Simulation summary

Crystal  Space group  System  Method  Remark  Lowest optical phonon at the zone centre (negative if imaginary) [cm⁻¹]
trigonal cadmium hafnium nitride (CdHfN2)  P3m1, trigonal  -  PET-OMAD-S+D3(BJ) (machine-learned potential)  -  64.99
orthorhombic intermetallic MnFePt2Ni4  Pmm2, orthorhombic  -  PET-OMat-S (machine-learned potential)  -  98.61
MoNbCo2Si4  P-4m2  -  PBEsol  -  -147.2
Al3Mo2Cu  P4/mmm  -  HISS  -  80.01
orthorhombic barium yttrium carbide (Ba7Y3C2)  Cmmm, orthorhombic  -  PBEsol  -  -54.38
ScGaAl2N4  C2/m  -  PBEsol  -  161.9
hexagonal palladium indium telluride (Pd2InTe)  P-6m2, hexagonal  -  HSE06  -  96.20
rhombohedral intermetallic PdCu2In2  R-3m, rhombohedral  -  PBEsol  -  76.30
tetragonal tantalum silver aluminum germanide (TaAg2Al2Ge)  I4/mmm, tetragonal  -  PET-OMat-S (machine-learned potential)  -  -37.37
tetragonal intermetallic YTiPt6  P4/mmm, tetragonal  -  PBEsol  -  87.69
Cd4ZnS5  R3m  -  Stillinger-Weber (force field)  -  51.62
rhombohedral mercury vanadium fluoride (HgVF6)  R-3, rhombohedral  -  MACE-MPA-0 (machine-learned potential)  -  57.24
tetragonal barium strontium titanium oxide (BaSr2Ti3O9)  P4/mmm, tetragonal  -  PBEsol  doubtful  -110.4
HfTiCoSi2  I-4m2  -  MACE-MPA-0 (machine-learned potential)  -  62.19
tetragonal palladium silicide (Pd6Si)  P4/mmm, tetragonal  -  PBEsol  -  87.26
CaPbTeO6  P312  -  MACE-MPA-0 (machine-learned potential)  -  80.97
orthorhombic intermetallic NbCrMo4  Cmmm, orthorhombic  -  HSE06  -  171.7
triclinic C2H6N10O2  P-1, triclinic  external pressure of 6 GPa  HSE06+D3(BJ)  -  71.89
monoclinic intermetallic Ba4NiAu  C2/m, monoclinic  -  MACE-MPA-0 (machine-learned potential)  -  34.91
C9H5N  P-1  at 2 GPa  r2SCAN+D3(BJ)  -  41.71
tetragonal yttrium zinc nitride (Y3ZnN)  P4/mmm, tetragonal  -  PBEsol  -  105.6
orthorhombic tantalum niobium tungsten selenide (TaNb2WSe8)  Pmm2, orthorhombic  -  rVV10  -  17.06
monoclinic C8H8Br4  P2_1/c, monoclinic  external pressure of 1.5 GPa  r2SCAN+D3(BJ)  -  37.61
hexagonal uranium rhenium boride (UReB3)  P6_3/mmc, hexagonal  uniaxial strain ∥ [11-20]: +0.8%  r2SCAN  -  120.2